Calculated properties

## Si(100)-(2×1) with the dangling bond of each dimer atom saturated by H, band of the C-C stretch of CH bonded to two C (mixed with the bend of CH bonded to two C; 2 modes per cell) at the reacting site after the step Si-H* + Ir(acac)3 → Si-Ir(acac)2* + Hacac, simulation cell of 1.2 nm²
r2SCAN+rVV10 results
remark: the product may have lower forms
harmonic wavenumber of the band's lowest mode: 1540 cm-1
harmonic wavenumber of the band's highest mode: 1549 cm-1

## zirconium diboride (ZrB₂) (space group P6/mmm, No. 191), Ir_Zr defect, chemical potentials bounded by the elemental phases or spontaneous vacancy formation, competing compounds not considered
PBEsol on r2SCAN geometries results
remark: not checked against measurements; may not be converged with the cell's size
solution energy (Zr-rich, Ir from bulk Ir): 5.49 eV
solution energy (B-rich, Ir from bulk Ir): 2.25 eV

## Cl/Si₀.₅Ge₀.₅(100)-(2×1) with two Cl per dimer, one on each atom, C atom (in C2H5Zn; bonded to 3 H and C) of reacted ZnEt2 (split into C2H5ClZn (with Cl from the slab, on Cl) and C2H5 (on Ge)), coverage = 0.82/nm2
r2SCAN+rVV10 results
remark: one random arrangement of the alloy; other products may be lower
bond length C-H: 1.09 Å
bond length C-C: 1.53 Å
height above the adsorbate-free surface's top heavy atom: 2.9 Å

## HfSiO4 (space group I41/amd), Co on Hf's site, charge +1, spin 3, about C1 symmetry, nucleus: Hf with 8 O at 2.07 to 2.28 Å, 3.87 Å from the atom with the most spin
HSE results
remark: hardly checked against measurements for such a metal; a lower, rearranged state exists; the ground state is unsure; the isotropic part lacks core polarization
principal ¹⁷⁷Hf hyperfine value (smallest in size): -2.92 MHz
principal ¹⁷⁷Hf hyperfine value (middle in size): -3.05 MHz
principal ¹⁷⁷Hf hyperfine value (largest in size): -3.32 MHz

## Si dangling bond (backed by three O) with added OH near the interface of SiO2 on Si0.5Ge0.5(001) strained to Si, at a depth of 3.2 Å in amorphous SiO₂ from interface 2
HSE results
remark: one site in one model; the site was built around H, so may be tight; a lower structure may be missing; not checked against measurements
binding energy (positive if bound) relative to a free OH radical (charge 0 before and after): 5.87 eV
binding energy (positive if bound) relative to a free OH radical (Fermi level at the VBM of Si0.5Ge0.5): 5.87 eV
binding energy (positive if bound) relative to a free OH radical (Fermi level at mid-gap of Si0.5Ge0.5): 5.87 eV
binding energy (positive if bound) relative to a free OH radical (Fermi level at the CBM of Si0.5Ge0.5): 5.87 eV

## heavily doped AlAs (F-43m) with 1.56% substitution of Al by Be ([Be] = 3.4×10²⁰ cm⁻³), regularly spaced neutral dopants, constrained to the pristine r2SCAN cell, no SO coupling
LAK on r2SCAN geometries results
remark: not checked against measurements
calculated band gap of the undoped host: 2.168 eV

## amorphous In-Ga-Zn oxide (In:Ga:Zn = 2:1:1), In atom (bonded to 6 O; 3.15 Å from the defect) at interstitial H (charge -1; as H on metal; nearest metals In at 1.8 Å, In at 1.9 Å, Zn at 2.7 Å, Zn at 3.0 Å and In at 3.2 Å)
LAK on r2SCAN geometries results
remark: such values missed their lab check, which had only other elements; a learned potential made the glass; usually not the lowest form at this charge
quadrupole coupling C_Q of ¹¹⁵In: -165 MHz

## α-Al2O3 (space group R-3c), Si on Al's site, net spin 0 μB at charge +1 and 1 μB at charge 0
HISS results
remark: one charge is never the lowest (negative U)
mass-weighted displacement ΔQ between the charge states (+1/0): 3.26 amu^½ Å
largest displacement of an atom between the charge states (+1/0): 0.37 Å

## NH₂/H-terminated GaN(101̄0) (one NH₂ per surface Ga, one H per surface N), etch step *Ga + *NH2 + HF(g) + NH3(g) → *Ga-F + NH3(g) + NH3(g) (HF turning NH2 into NH3, with NH3 as the proton's relay), in-plane cell area of 0.99 nm²
rev-vdW-DF2//r2SCAN+rVV10 results
remark: not checked against measurements
co-adsorption energy of both molecules before reaction (negative if bound): -1.10 eV
reaction energy (from the separated reactants to the separated products): -0.90 eV
reaction energy (from the separated reactants to the adsorbed products, before desorption): -1.00 eV
desorption energy of both gaseous products: 0.10 eV

## ZrSi2 (space group Cmcm), F trapped at a vacancy of Si, the lowest of the inequivalent Si sites, F next to 2 Zr and 3 Si
RPBE on rescaled r2SCAN geometries results
remark: not checked against measurements
binding energy of interstitial F to the vacancy (positive if they attract, without zero-point energy): 1.95 eV
binding energy of interstitial F to the vacancy (positive if they attract, with zero-point energy from r2SCAN): 1.97 eV

## substitutional Ir at a lattice site 0.8 Å below the stepped Ru(101̄5) surface
rev-vdW-DF2 results
remark: this method missed its lab check on pure metals
substitution energy (Ir taken from solid Ir, Ru returned to solid Ru): -0.29 eV
segregation energy (from the like site 3.9 Å deep, negative if this site is favored): -0.09 eV

## amorphous indium-gallium oxide (2:1 In:Ga), O atom (bonded to 4 In; 3.86 Å from the defect) at interstitial H (charge -1; as a hydroxyl; nearest metals In at 2.5 Å, In at 2.6 Å, In at 2.7 Å, Ga at 2.8 Å and Ga at 3.1 Å)
r²SCAN results
remark: such values missed their lab check; a learned potential made the glass; metals trap two of the electrons, and in HSE06 such forms are almost never as stable as charge +1; includes a lasting rearrangement of the glass
quadrupole coupling C_Q of ¹⁷O: 2.54 MHz
field-gradient asymmetry η: 0.55

## SiO₂(101) (α-cristobalite, 4.9 single silanols/nm²), band of the symmetric C-H stretch of CH3 bonded to C (3 modes per cell) at the reacting site after the step O-HfCl3* + tBuOH → O-HfCl2(OtBu)* + HCl (earlier: HfCl4 binds at O-H and loses Cl as HCl), simulation cell of 1.6 nm²
r2SCAN+rVV10 results
remark: the product may have lower forms
mean length of the stretching bonds: 1.094 Å
Cartesian force constant between the bond's two atoms (along the bond): 29.7 eV/Å²

## the aqueous cleavage of the Si-O bond of Si(OH)2F-OSi(OH)3 (a cluster model of SiO2) by water, 1 further explicit water, in pure water, associative path
LC-ωPBE-D3(BJ)/SMD//B3LYP-D4 results
remark: this method missed its lab check; the change with temperature is unreliable
log10 of the Eyring rate per bond in s⁻¹ (80 °C, in pure water): 0.0
log10 of the Eyring rate per bond in s⁻¹ (160 °C, in pure water): 0.6

## W at the Σ5(001) twist GB in fcc Ir, dopant on Ir site, 1.35 dopant atoms/nm²
r2SCAN + Landauer transport results
remark: this method missed its lab check on pure metals' clean boundaries; may not be converged
specific resistance added to the clean boundary's: 0.061 fΩ m²
specific resistance: 0.665 fΩ m²
mean electron reflection probability: 57.4 %
Landauer conductance per area: 0.8634 ×10¹⁵ S/m²

## adsorbate-free Co(0001), recoil ejection of Co from the surface, one run with a 8.514 eV kick on the outermost Co, bonded to the surface by 9 Co-Co bonds, 50° from the outward normal at a random open azimuth, 0.63 nm² surface cell at 0 K
r2SCAN molecular dynamics results
force pulling the Co back (at 117.78 fs): 1.08 eV/Å
force pulling the Co back (at 148.63 fs): 0.73 eV/Å
force pulling the Co back (at 194.07 fs): 0.36 eV/Å